[DFT-PBEsol] BaSrAg2Se3 (space group #8): largest normal-mode wavenumber at the simulation cell's Brillouin-zone center = 177.9 1/cm, alloy formation enthalpy from the C2/m parent compounds Ba2Ag2Se3 and Sr2Ag2Se3 = 7.672 meV/atom
[DFT-r2SCAN] Cs3RbAu2HCl (space group #6): largest normal-mode wavenumber at the simulation cell's Brillouin-zone center = 473.6 1/cm, alloy formation enthalpy from the P2/m parent compounds Cs4Au2HCl and Rb4Au2HCl = 5.223 meV/atom
[r²SCAN+rVV10] Sn6SiS8 (space group #216): largest normal-mode wavenumber at the simulation cell's Brillouin-zone center = 533.2 1/cm
[DFT-HSE06] Sc2AlGaW2O12 (space group #147): largest normal-mode wavenumber at the simulation cell's Brillouin-zone center = 848.5 1/cm, alloy formation enthalpy from the P-31c parent compounds ScAlWO6 and ScGaWO6 = -0.675 meV/atom
[HSE06+D3] Hf3Te2SeH3I3 (space group #8): largest normal-mode wavenumber at the simulation cell's Brillouin-zone center = 1071 1/cm, alloy formation enthalpy from the R3m parent compounds HfTeHI and HfSeHI = 1.047 meV/atom
[DFT-HSE06] Al3InP2AsSb (space group P1): largest normal-mode wavenumber at the simulation cell's Brillouin-zone center = 428.3 1/cm, alloy formation enthalpy from the I-4 parent compounds In4P2AsSb and Al4P2AsSb = 3.807 meV/atom
[MACE-MPA-0 (machine-learned potential)] PbSn3Se4 (space group #65): largest normal-mode wavenumber at the simulation cell's Brillouin-zone center = 141.4 1/cm
[r²SCAN+D4] Cs6OTeS (space group #156): largest normal-mode wavenumber at the simulation cell's Brillouin-zone center = 232.6 1/cm